Computed values

When the (110) surface of NbNi (P4/mmm) (3.8 Å film) is calculated with optB88-vdW, the electron work function is 4.26 eV.

We ran GGA-PBEsol on the (101) surface plane of ThCr2Si2-type Co2NdP2 (t_film = 7.1 Å) and found that its electron work function is 4.47 eV.